Calculations on NaCo2ScO6 in Pmc21 with r2SCAN meta-GGA yield an energy of formation of -1.83 eV per atom.
With r2SCAN meta-GGA, we obtain for Al2 Ba3 La2 O11 in I4mm, #107 a computed band gap of 0.25 eV.
Calculations on Tl2CoPdF6 in P4/mmm (double counting: following, kelvin: 600) with PBEsol+DMFT at 600 K yield a magnetic ions' share of the states at the poorer edge of the gap by DMFT, taken as 0 if there is no gap or a wide band sets it of 82 %.
Calculations on In1 La1 O3 in Cmcm, #63 with HSE06 hybrid DFT yield a computed band gap of 4.26 eV.
Calculations on Mn1 Ni2 Sb2 Ti1 in I$\bar{4}$2d, #122 with DFT (PBE) yield a largest atomic moment of 3.85 μB, a magnetisation of 0.00 T and a lead of parallel spins over the best other order of -35 meV per magnetic atom.
Calculations on In(OH)2F in Cc with r2SCAN+rVV10 yield a volume of 10.2 Å³ per atom.
Calculations on B1 Be3 V2 in P6$_3$/mmc, #194 (compare: mixture) with BEEF-vdW against the same mixture yield an energy in BEEF-vdW above the mixture of its competing phases of 93 meV per atom.
With r2SCAN+rVV10, we obtain for CrVO4-type TiPO$_4$ in Cmcm, #63 a largest atomic moment of 0.65 μB, a magnetisation of 0.00 T and a lead of parallel spins over the best other order of -49 meV per magnetic atom.
Calculations on cubic Ba$_2$YTaO$_6$ (compare: mixture) with DFT (PBEsol) yield a volume in PBEsol of 14.88 Å³ per atom and a formation energy in PBEsol of -3.263 eV per atom.
Calculations on Ga1 La3 N3 Sb1 in P6$_3$/m, #176 (no spin) with r2SCAN+rVV10 yield a density of 6.43 g/cm³ and a cohesive energy of 5.31 eV/atom.
With HSE06 hybrid DFT, we obtain for Al2 Cd1 O6 Th1 in R32, #155 a computed band gap of 4.65 eV.
With r2SCAN meta-GGA, we obtain for Cs1 Na1 O3 Si1 in R3m, #160 a net moment of 0.00 μB per atom.
With r2SCAN+rVV10, we obtain for Gd1 N1 O2 Th1 in P3m1, #156 a net moment of 0.00 μB per atom.
Calculations on As1 Cu2 F1 O4 in C2/c, #15 with a study of an altermagnet's splitting in HSE06 (with r2SCAN's k-mesh correction) yield a mean altermagnetic splitting in HSE06 of 0.052 eV.
Calculations on Cr6 Ir1 Si1 in Pm$\bar{3}$, #200 with DFT (PBE) yield a shear modulus of 144 GPa and a Young's modulus of 365 GPa.
With r2SCAN+rVV10, we obtain for ordered Rb$_{0.6}$K$_{0.4}$I in C2/m, #12 a volume of 46.4 Å³ per atom.